{"formula": "Mg2Pt2In", "sg": "C2/c", "xc": "r2SCAN meta-GGA", "colour CIELAB (L*)": 78, "colour CIELAB (a*)": 1, "colour CIELAB (b*)": 2, "colour CIELAB (C*)": 2}
{"formula": "ZnNiCoV", "sg": "P4mm", "xc": "r2SCAN meta-GGA", "colour CIELAB (L*)": 78, "colour CIELAB (a*)": 1, "colour CIELAB (b*)": -1, "colour CIELAB (C*)": 1}
{"formula": "Zr6CN5", "sg": "C2/m", "xc": "r2SCAN meta-GGA", "colour CIELAB (L*)": 94, "colour CIELAB (a*)": -12, "colour CIELAB (b*)": 42, "colour CIELAB (C*)": 44}
{"formula": "CuIrCa4", "sg": "C2/c", "xc": "r2SCAN meta-GGA", "colour CIELAB (L*)": 79, "colour CIELAB (a*)": -1, "colour CIELAB (b*)": 11, "colour CIELAB (C*)": 11}
{"formula": "Ga8CuPd2", "sg": "C2/m", "xc": "r2SCAN meta-GGA", "colour CIELAB (L*)": 87, "colour CIELAB (a*)": 0.00, "colour CIELAB (b*)": 0.00, "colour CIELAB (C*)": 0.00}
{"formula": "Zn8Ir3", "sg": "C2/m", "xc": "r2SCAN meta-GGA", "colour CIELAB (L*)": 75, "colour CIELAB (a*)": 0.00, "colour CIELAB (b*)": 7, "colour CIELAB (C*)": 7}
{"formula": "Ba2GaAsP", "sg": "Pmmn", "xc": "r2SCAN+rVV10", "colour CIELAB (L*)": 62, "colour CIELAB (a*)": -3, "colour CIELAB (b*)": -2, "colour CIELAB (C*)": 3}
{"formula": "SnMgLa", "sg": "P4/nmm", "xc": "r2SCAN meta-GGA", "colour CIELAB (L*)": 76, "colour CIELAB (a*)": 3, "colour CIELAB (b*)": -3, "colour CIELAB (C*)": 4}
{"formula": "TcNb4Ta4", "sg": "I4/mmm", "xc": "r2SCAN meta-GGA", "colour CIELAB (L*)": 78, "colour CIELAB (a*)": 1, "colour CIELAB (b*)": -3, "colour CIELAB (C*)": 3}
{"formula": "Sn5Rh6B2", "sg": "P-62m", "xc": "r2SCAN meta-GGA", "colour CIELAB (L*)": 75, "colour CIELAB (a*)": 1, "colour CIELAB (b*)": 3, "colour CIELAB (C*)": 3}
{"formula": "Ir3TiCa2", "sg": "P6_3/mmc", "xc": "r2SCAN meta-GGA", "colour CIELAB (L*)": 79, "colour CIELAB (a*)": 1, "colour CIELAB (b*)": 5, "colour CIELAB (C*)": 5}
{"formula": "Cu5AuGe2", "sg": "I4/mmm", "xc": "r2SCAN meta-GGA", "colour CIELAB (L*)": 83, "colour CIELAB (a*)": 11, "colour CIELAB (b*)": 15, "colour CIELAB (C*)": 19}